crystal  system  theory  remark  reaction energy for dissociation at 0 K [eV]
gas-phase dissociation MoO(acac)2⁻ → Mo(acac)2⁻ (rearranged) + O  acac: acetylacetonato  ωB97M-V//ωB97X-D3(BJ)  not checked against measurements; a ground state's spin is unsure  5.82
gas-phase dissociation InCl(NMe2)2⁺ → In(NMe2)2⁺ + Cl  -  ωB97M-V//ωB97X-D3(BJ)  not checked against measurements; a ground state's spin is unsure  2.90
loss of H⁺ from gas-phase GeH3(SiH3)⁺ leaving neutral GeH2(SiH3)  -  ωB97M-V//ωB97X-D3(BJ)  not checked against measurements  7.47
anion dissociation (AlBrI2⁻ → AlI2⁻ + Br, gas phase)  -  ωB97M-V//ωB97X-D3(BJ)  not checked against measurements  2.96
gas-phase dissociation InMe(NH3)⁺ → InMe + NH3⁺  -  ωB97M-V//ωB97X-D3(BJ)  not checked against measurements  3.85
TaOCl⁺ formation from gaseous TaO2Cl⁺ by neutral loss of O  -  ωB97M-V//ωB97X-D3(BJ)  not checked against measurements  4.33
the gas-phase dissociation HfCl3(OPh)⁺ → HfCl3 + OPh⁺  -  ωB97M-V//ωB97X-D3(BJ)  not checked against measurements  4.68
breakup of the free negative ion SiF3Br⁻ into SiF2Br and F⁻ fragments  -  ωB97M-V//ωB97X-D3(BJ)  not checked against measurements  3.87
the gas-phase dissociation BCl2(OMe)⁺ → BCl(OMe)⁺ + Cl  -  ωB97M-V//ωB97X-D3(BJ)  not checked against measurements  0.72
gas-phase fragmentation of the RhH anion to H⁻ and neutral Rh  -  ωB97M-V//ωB97X-D3(BJ)  not checked against measurements; a ground state's spin is unsure; an atom's spin-orbit lowering may be too small  3.00
loss of Br⁺ from gas-phase MgClBr⁺ leaving neutral MgCl  -  ωB97M-V//ωB97X-D3(BJ)  not checked against measurements  5.15
reaction FeI2(CO)4⁺(g, rearranged) → FeI(CO)4(g) + I⁺(g)  -  ωB97M-V//ωB97X-D3(BJ)  not checked against measurements; includes a large, rough spin-orbit shift  3.87
the gas-phase dissociation POF2⁻ → PF2⁻ + O  -  ωB97M-V//ωB97X-D3(BJ)  not checked against measurements  7.64
breakup of the free negative ion NiHI⁻ into NiI and H⁻ fragments  -  ωB97M-V//ωB97X-D3(BJ)  not checked against measurements  4.10
the gas-phase dissociation GaMe(NMe3)⁺ → Ga(NMe3) + CH3⁺  -  ωB97M-V//ωB97X-D3(BJ)  not checked against measurements  6.02
gas-phase dissociation Mg(OH)(OiPr)⁻ → Mg(OiPr) + OH⁻  -  ωB97M-V//ωB97X-D3(BJ)  not checked against measurements  3.22
gas-phase dissociation SnMe3(OSiH3)⁺ → SnMe3⁺ + SiH3O  -  ωB97M-V//ωB97X-D3(BJ)  not checked against measurements  1.71
anion dissociation (YI2(OH)⁻ → YI(OH)⁻ + I, gas phase)  -  ωB97M-V//ωB97X-D3(BJ)  not checked against measurements  3.89
gas-phase dissociation GeMe2Et⁻ → GeMeEt⁻ + CH3  -  ωB97M-V//ωB97X-D3(BJ)  not checked against measurements  2.76
gas-phase dissociation SnMe(NH2)⁻ → SnMe + NH2⁻  -  ωB97M-V//ωB97X-D3(BJ)  not checked against measurements  2.88
breakup of the free negative ion SiH(SiH3)2⁻ into Si(SiH3)2 and H⁻ fragments  -  ωB97M-V//ωB97X-D3(BJ)  not checked against measurements  4.43
gas-phase dissociation PhNMe2⁺ → C7H8N (SMILES C[N]c1ccccc1) + CH3⁺  parent molecule: N,N-dimethylaniline  ωB97M-V//ωB97X-D3(BJ)  not checked against measurements  5.60
breakup of the free V(NH2)⁺ cation into a neutral V atom and the fragment ion NH2⁺  -  ωB97M-V//ωB97X-D3(BJ)  not checked against measurements; a ground state's spin is unsure  7.95
anion dissociation (ClF4⁻ → ClF3⁻ + F, gas phase)  -  ωB97M-V//ωB97X-D3(BJ)  not checked against measurements  2.34